Computed values

| formula | space group | case | functional | remark | formation energy [eV per atom] | measured |
|---|---|---|---|---|---|---|
| ordered Mg0.5Zn0.5O | P4/mmm | - | RPA@r2SCAN | - | -2.35 | - |
| HfZrSe2Te2 | P2/m | - | LDA | - | -1.09 | - |
| Ba3Pd3Zn3AlSi2 | Cm | - | GGA-PBEsol | - | -0.50 | - |
| In3Ga3Sb2As2P2 | Cm | - | r2SCAN+D3(BJ)-ATM | - | -0.30 | - |
| Cd4SnSe5 | Imm2 | - | GGA-PBEsol | - | -0.46 | - |
| MgCdSeS | I4_1md | - | GGA-PBEsol | - | -0.92 | - |
| Al2Si2SO5 | Cm | - | r²SCAN | - | -2.53 | - |
| Li2HgGeS2Se2 | C2 | - | GGA-PBEsol | - | -0.70 | - |
| CaAl2P2 | R-3m | - | rSCAN | doubtful: it includes the strain energy of another functional's geometry | -0.89 | - |
| TiTaC | R3m | - | mBEEF | doubtful: it includes the strain energy of another functional's geometry | -0.59 | - |
| NbVS5 | P2_1/m | - | r2SCAN+D3(BJ) | - | -0.81 | - |
| Ru2Cu3 | I4/mmm | - | r²SCAN | - | 0.30 | - |
| Sr2ScRuO6 | Fm-3m | - | LDA | not the ground state; doubtful | -2.89 | - |
| ScIr2RhB2 | Cmmm | - | GGA-PBEsol | - | -0.65 | - |
| Ru2AuAl3 | Cmmm | - | PET-OMAD-S (machine-learned potential) | - | -0.66 | - |
| Cs4Ca2TeS3 | Cm | - | PET-OMat-S (machine-learned potential) | - | -1.40 | - |
| BaO3 | Aea2 | - | optB88-vdW | - | -1.72 | - |
| SrPbCl4 | R-3m | 1 + 1 superlattice | r²SCAN | - | -2.10 | - |
| Ti2MoSb | P4/mmm | - | MS-PBEl | doubtful: it includes the strain energy of another functional's geometry | -0.38 | - |
| ZrIn2Zn | I4/mmm | - | GGA-PBEsol | - | -0.21 | - |
| La4In2O | I4/mmm | - | BLYP | - | -1.14 | - |
| SnPbGe2 | P-4m2 | - | r²SCAN | doubtful: it includes the strain energy of another functional's geometry | 0.14 | - |
| Ti6CSb2 | P-62m | - | r2SCAN-L | doubtful: it includes the strain energy of another functional's geometry | -0.47 | - |
| Sc2As | P4/nmm | - | LDA | - | -1.12 | - |
| Ba3S2Se | P-3m1 | - | PET-OMat-S (machine-learned potential) | - | -2.07 | - |
| Cs2Au2Zn2TeSe3 | Cm | - | BEEF-vdW | - | -0.75 | - |
| In6SbAs5 | Cm | - | PET-MAD-S 1.6 (machine-learned potential) | - | -0.22 | - |
| HfZrCoNi | Amm2 | - | r²SCAN | - | -0.37 | - |
| W3MoSe2Te6 | P3m1 | - | rVV10 | - | -0.12 | - |
| SrNi2Si2 | I4/mmm | - | r²SCAN | - | -0.56 | - |
| ordered Hf0.5Zr0.5N | I4_1/amd | - | SevenNet-0 (machine-learned potential) | - | -1.75 | - |
| Bi2GeTe4 | C2/m | - | LDA | - | -0.12 | Bi2GeTe4 (R-3m): formation enthalpy = -149.8 kJ/mol (298 K, EMF) |